crystal, symmetry, system, functional, remark, result
hafnon (hafnium silicate), -, "B-Ti pair (B_{Si}–Ti_{Hf}), charge -1, C2v symmetry, local vibrational mode: the 2nd highest of 4, in a phonon gap", r²SCAN, "its lab check passed, but had no case like this", harmonic wavenumber 821 cm-1; harmonic wavenumber (¹⁰B in place of ¹¹B at the defect's B) 836 cm-1
Q³ α-cristobalite SiO₂(101) surface (4.9 SiOH nm⁻²), -, "band of the O-H stretch of weakly hydrogen-bonded OH bonded to In and Si (one mode per cell) at the reacting site before the step In-O-H* + HfCl4 → In-O-HfCl3* + HCl (earlier: InMe3 binds at O-H and loses Me as CH4, then H2O replaces the grafted group's Me with OH, releasing CH4 (twice)), 1.6 nm² cell", rev-vdW-DF2, such values missed their lab check in r2SCAN+rVV10, harmonic wavenumber 3428 cm-1
"(110) face of zinc-blende ZnS covered with one H₂S per outermost zinc atom, with one in three molecules dissociated into SH and H", -, "band of the antisymmetric S-H stretch of hydrogen-bonded SH2 bonded to Zn (one mode per cell) at the reacting site after the step S-H* + MoO2Cl2 → S-MoO2Cl* + HCl, 1.2 nm² cell", r²SCAN+rVV10, the product may have lower forms, harmonic wavenumber 2323 cm-1; harmonic wavenumber with D in place of H 1671 cm-1
"AlN(10-10), with one NH2 on each top Al and one H on each top N", -, "band of the antisymmetric Al-N stretch of N bonded to three Al and Hf (3 modes per cell) at the reacting site after the step N-H* + N-Hf(NH2)3* → (N)2Hf(NH2)2* + NH3 (earlier: HfCl4 binds at N-H and loses Cl as HCl, then NH3 replaces the grafted group's Cl with NH2, releasing HCl (three times)), 0.9 nm² cell", GGA-PBEsol, the product may have lower forms, harmonic wavenumber (intensity-weighted mean) 759 cm-1
otherwise adsorbate-free Si(001)(2×1), -, "band of the rock of SiH2 bonded to two Ge (one mode per cell) at the reacting site before the step SiH2* → SiH* + H* (bridging neighbouring atoms of two dimers in one row (Ge and Ge)), 2.4 nm² cell", r²SCAN+rVV10, -, harmonic wavenumber 407 cm-1; harmonic wavenumber with D in place of H 319 cm-1
hydroxylated (0001) surface of α-Al₂O₃ at a bridging OH coverage of 15.3 nm⁻², -, "band of the bend of OH bonded to two Al (the highest in wavenumber of 4 such; one mode per cell) at the reacting site after the step O-SiMe3* + AlMe3 → O-AlMe2* + SiMe4 (earlier: SiMe3(NMe2) binds at O-H and loses NMe2 as HNMe2), 1.4 nm² cell", r²SCAN+rVV10, such values missed their lab check in r2SCAN+rVV10; the product may have lower forms, harmonic wavenumber 1026 cm-1; harmonic wavenumber with D in place of H 761 cm-1
Mo(110) with a (2×1) half-layer of O in threefold hollows, -, "band of the in-plane vibration of H bonded to three Mo (mixed with the up-and-down vibration of H bonded to three Mo; the higher in wavenumber of 2 such; one mode per cell) at the reacting site after the step N2H4 → NHNH2* + H* (N2H4 dissociates at a bond to H), 1.1 nm² cell", r²SCAN+rVV10, such values missed their lab check in r2SCAN+rVV10; the product may have lower forms, harmonic wavenumber 907 cm-1; harmonic wavenumber with D in place of H 642 cm-1
"β-Si₃N₄(0001) (NH₂: 6.0 nm⁻², NH: 6.0 nm⁻²)", -, "band of the symmetric N-H stretch of weakly hydrogen-bonded NH2 bonded to Hf and Si (the higher in wavenumber of 2 such; one mode per cell) at the reacting site before the step N-HfCl(NH2)2* + NH3 → N-Hf(NH2)3* + HCl (earlier: HfCl4 binds at N-H and loses Cl as HCl, then NH3 replaces the grafted group's Cl with NH2, releasing HCl (twice)), 1.5 nm² cell", GGA-PBEsol, such values missed their lab check in r2SCAN+rVV10, harmonic wavenumber 3399 cm-1
amorphous InGaZnO₄ with no adsorbates, -, "band of the antisymmetric deformation of CH3 bonded to Al (2 modes per cell) at the reacting site after the step AlMe2* → AlMe* + Me* (earlier: AlMe3 monomer dissociates at its bond to Me), 1.2 nm² cell", rev-vdW-DF2, "such values missed their lab check in r2SCAN+rVV10; one small patch, and a learned potential made the glass; the product may have lower forms", harmonic wavenumber (intensity-weighted mean) 1401 cm-1
wurtzite GaN, P63mc, "P on N's site next to interstitial N, charge 0, Cs symmetry, local vibrational mode: the 4th highest of 4, in a phonon gap", r²SCAN, "its lab check passed, but had no case like this", harmonic wavenumber 352 cm-1
HfO2, Pca21, "C on O's site next to La on Hf's site, charge -1, at a 4-fold site of O, C1 symmetry, local vibrational mode: the only one, an asymmetric Hf-C-Hf stretch", HSE06 at r²SCAN's lattice, "its lab check passed, but had no case like this", harmonic wavenumber 882 cm-1
2H-molybdenum disulfide, -, "O-Ti pair (O_{S}–Ti_{Mo}), 2H polytype, at the measured lattice, charge 0, Cs symmetry, local vibrational mode: the highest of 4", HSE, -, harmonic wavenumber 570 cm-1